Calculated properties

[HSE06] PdIn in P213, (001) face, 10.4 Å thick film (remark: doubtful): electronic DOS in a window of about ±0.2 eV centered on the Fermi energy = 0.267 states/eV per atom
[r2SCAN+SOC] Hf3Zr4TaN8 in R-3m, Bi at the Zr position (site 1 of 2), 1 of 8 replaced: electronic DOS in a window of about ±0.4 eV centered on the Fermi energy = 0.329 states/eV per atom
[r²SCAN] KCrS2 in P-3m1, (11-20) face, 7.2 Å thick film: γ_surf = 0.6 J/m²
[r²SCAN] Zr2VNi3 in R-3m, neutral Zr vacancy, 24-atom cell, from the pure elements: defect formation enthalpy ΔHf = 1.7 eV
[HISS] Sr3YRhO6 in R-3c, Gd at the Y position, 1 of 4 replaced: calculated largest gap near EF = 5.057 eV, calculated HOMO-LUMO energy gap ΔEHL = 5.057 eV, net spin magnetic moment per cell = 7 μ_B, largest single-site spin moment (m_max) = 6.924 μ_B
[r²SCAN] MnIr3 in Pm-3m: electronic DOS in a window of about ±0.4 eV centered on the Fermi energy = 0.898 states/eV per atom, DOS spin polarization near EF = 57.43 %, largest single-site spin moment (m_max) = 3.026 μ_B
[HSE06] La4FeNiO8 in C2/m: net spin moment = 0.3 μB/atom
[r²SCAN] CuZnBi in F-43m: electronic DOS in a window of about ±0.4 eV centered on the Fermi energy = 0.300 states/eV per atom
[mBEEF] Lu5ScIrO12 in P1: largest single-site spin moment (m_max) = 1.583 μ_B
[r²SCAN] In2Ga6N7Sb in Pm, O at the N position (site 5 of 7), 1 of 14 replaced: electronic DOS in a window of about ±0.4 eV centered on the Fermi energy = 0.089 states/eV per atom
[GGA-PBEsol] CaIrPtSi2 in Cmme, Ag at the Ir position, 1 of 6 replaced: electronic DOS in a window of about ±0.4 eV centered on the Fermi energy = 0.365 states/eV per atom
[r²SCAN] Hg2SnSiAs4 in I-4, (100) face, 9.0 Å thick film: γ_surf = 0.6 J/m²
[GGA-PBEsol] LaCoAs2 in I4/mmm, neutral As-site vacancy (4-fold site), supercell size: 32 atoms (remark: doubtful: it relaxed to a cell whose proportions differ from the given one's by over 8%): electronic DOS in a window of about ±0.4 eV centered on the Fermi energy = 0.787 states/eV per atom, net spin magnetic moment per cell = 0.000 μ_B, largest single-site spin moment (m_max) = 0.000 μ_B
[HSE06] KRbMnF5 in Pmmm: enthalpy of formation = -2.9 eV/atom
[r²SCAN] TaAlN2 in P3m1: lowest zone-center optical phonon frequency (negative if imaginary) = 155.9 cm^-1
[r2SCAN+D3(BJ)-ATM] Sr3TiAl2O9 in P-3m1, In substituting for Al, 1 in 6: electronic DOS in a window of about ±0.4 eV centered on the Fermi energy = 0.591 states/eV per atom